DFT results

According to r2SCAN meta-GGA, Ta2Nb5Pt (I4/mmm) has a modulus of rigidity of 74.3 GPa, an elastic modulus of 199 GPa, a transverse contraction ratio of 0.34, a theoretical density of 12.1 g/cc, a bulk modulus (K) of 203 GPa and a universal anisotropic index of 0.02.

According to r2SCAN meta-GGA, CaAu3Si (P4/nmm) has a modulus of rigidity of 23.3 GPa, an elastic modulus of 64.7 GPa, a transverse contraction ratio of 0.39, a theoretical density of 10.7 g/cc, a bulk modulus (K) of 89.4 GPa and a universal anisotropic index of 1.5.

At the r2SCAN meta-GGA level, Sr2TiSnO6 (Fm-3m) shows a modulus of rigidity of 107 GPa, an elastic modulus of 268 GPa, a transverse contraction ratio of 0.25, a theoretical density of 5.75 g/cc, a bulk modulus (K) of 177 GPa and a universal anisotropic index of 0.01.

At the r2SCAN meta-GGA level, Ta3Rh3Pd2 (Pmmm) shows a modulus of rigidity of 103 GPa, an elastic modulus of 271 GPa, a transverse contraction ratio of 0.32, a theoretical density of 14.5 g/cc, a bulk modulus (K) of 249 GPa and a universal anisotropic index of 0.71.

According to r2SCAN meta-GGA, DyCo3B2 (P6/mmm) has a modulus of rigidity of 140 GPa, an elastic modulus of 344 GPa, a transverse contraction ratio of 0.23, a theoretical density of 9.34 g/cc, a bulk modulus (K) of 210 GPa and a universal anisotropic index of 0.08.

According to r2SCAN meta-GGA, Sr2Ni3CuSi2 (P3m1) has a modulus of rigidity of 39.5 GPa, an elastic modulus of 102 GPa, a transverse contraction ratio of 0.29, a theoretical density of 5.27 g/cc, a bulk modulus (K) of 79.6 GPa and a universal anisotropic index of 2.4.

At the r2SCAN meta-GGA level, Ta4Fe3Ru (P4/mmm) shows a modulus of rigidity of 80.3 GPa, an elastic modulus of 215 GPa, a transverse contraction ratio of 0.34, a theoretical density of 13.9 g/cc, a bulk modulus (K) of 226 GPa and a universal anisotropic index of 0.00.

When Mg3(BO3)F3 (P63/m) is measured, the density is 2.96 g/cm³ (nocerine). According to r2SCAN meta-GGA, Mg3(BO3)F3 (P63/m) has a modulus of rigidity of 67.2 GPa, an elastic modulus of 169 GPa, a transverse contraction ratio of 0.26, a theoretical density of 3.02 g/cc, a bulk modulus (K) of 116 GPa and a universal anisotropic index of 0.37.

At the r2SCAN meta-GGA level, Ba2RhAg (P21/m) shows a modulus of rigidity of 11.9 GPa, an elastic modulus of 31.4 GPa, a transverse contraction ratio of 0.32, a theoretical density of 6.40 g/cc, a bulk modulus (K) of 28.7 GPa and a universal anisotropic index of 0.37.

At the r2SCAN meta-GGA level, CuCr4Se8 (F-43m) shows a modulus of rigidity of 25.9 GPa, an elastic modulus of 67.5 GPa, a transverse contraction ratio of 0.30, a theoretical density of 5.59 g/cc, a bulk modulus (K) of 57.5 GPa and a universal anisotropic index of 0.05.

At the r2SCAN meta-GGA level, ordered SnAs0.2P0.8 (Immm) shows a modulus of rigidity of 47.7 GPa, an elastic modulus of 119 GPa, a transverse contraction ratio of 0.25, a theoretical density of 6.02 g/cc, a bulk modulus (K) of 79.6 GPa and a universal anisotropic index of 0.38.

At the r²SCAN+rVV10 level, C20H12N2O4Pb (P-1) shows a modulus of rigidity of 4.8 GPa, an elastic modulus of 13.0 GPa, a transverse contraction ratio of 0.34, a theoretical density of 2.21 g/cc, a bulk modulus (K) of 10.3 GPa and a universal anisotropic index of 16.

At the r2SCAN meta-GGA level, Cu5Ge2 (R-3m) shows a modulus of rigidity of 18.8 GPa, an elastic modulus of 53.7 GPa, a transverse contraction ratio of 0.43, a theoretical density of 8.14 g/cc, a bulk modulus (K) of 125 GPa and a universal anisotropic index of 49.

According to r2SCAN meta-GGA, V15Rh (Pm-3m) has a modulus of rigidity of 49.3 GPa, an elastic modulus of 136 GPa, a transverse contraction ratio of 0.38, a theoretical density of 6.78 g/cc, a bulk modulus (K) of 183 GPa and a universal anisotropic index of 0.77.

According to r2SCAN meta-GGA, Sc2HfCuAu2Zn3 (Amm2) has a modulus of rigidity of 38.2 GPa, an elastic modulus of 103 GPa, a transverse contraction ratio of 0.35, a theoretical density of 9.85 g/cc, a bulk modulus (K) of 117 GPa and a universal anisotropic index of 2.5.

According to r2SCAN meta-GGA, BaMgAg (P-62m) has a modulus of rigidity of 7.7 GPa, an elastic modulus of 21.1 GPa, a transverse contraction ratio of 0.37, a theoretical density of 4.78 g/cc, a bulk modulus (K) of 26.8 GPa and a universal anisotropic index of 2.9.

At the r2SCAN meta-GGA level, PdPt2Sn6 (P-3m1) shows a modulus of rigidity of 28.1 GPa, an elastic modulus of 77.1 GPa, a transverse contraction ratio of 0.37, a theoretical density of 9.84 g/cc, a bulk modulus (K) of 101 GPa and a universal anisotropic index of 0.04.

At the r2SCAN meta-GGA level, Ca4PtAgAu2 (R-3m) shows a modulus of rigidity of 22.1 GPa, an elastic modulus of 58.5 GPa, a transverse contraction ratio of 0.32, a theoretical density of 7.71 g/cc, a bulk modulus (K) of 54.7 GPa and a universal anisotropic index of 0.12.

According to r2SCAN meta-GGA, Nb4ZnB (P4/mcc) has a modulus of rigidity of 99.8 GPa, an elastic modulus of 254 GPa, a transverse contraction ratio of 0.27, a theoretical density of 8.12 g/cc, a bulk modulus (K) of 187 GPa and a universal anisotropic index of 0.36.

Measurements on CuAl (body-centred orthorhombic) find a Young's modulus of 138 GPa. Measurements on CuAl (body-centered orthorhombic) find a density of 5.13 g/cm³. At the r2SCAN meta-GGA level, CuAl (P21/m) shows a modulus of rigidity of 66.9 GPa, an elastic modulus of 169 GPa, a transverse contraction ratio of 0.27, a theoretical density of 5.55 g/cc, a bulk modulus (K) of 118 GPa and a universal anisotropic index of 0.63.

According to r2SCAN meta-GGA, CaSmCuO3Cl (P4/nmm) has a modulus of rigidity of 49.1 GPa, an elastic modulus of 123 GPa, a transverse contraction ratio of 0.25, a theoretical density of 5.49 g/cc, a bulk modulus (K) of 65.6 GPa and a universal anisotropic index of 1.9.

According to r2SCAN meta-GGA, Cu2Ag3Zn4 (C2/m) has a modulus of rigidity of 29.6 GPa, an elastic modulus of 81.8 GPa, a transverse contraction ratio of 0.38, a theoretical density of 9.11 g/cc, a bulk modulus (K) of 114 GPa and a universal anisotropic index of 13.

According to r2SCAN meta-GGA, Zr5Ga3S (P63/mcm) has a modulus of rigidity of 79.2 GPa, an elastic modulus of 196 GPa, a transverse contraction ratio of 0.24, a theoretical density of 6.68 g/cc, a bulk modulus (K) of 123 GPa and a universal anisotropic index of 0.03.

As measured, CrF4 (amorphous) has a density of 2.89 g/cm³. According to r²SCAN+U+rVV10, chromium tetrafluoride (P21/c) has a modulus of rigidity of 29.0 GPa, an elastic modulus of 68.5 GPa, a transverse contraction ratio of 0.18, a theoretical density of 3.69 g/cc, a bulk modulus (K) of 31.0 GPa and a universal anisotropic index of 3.2.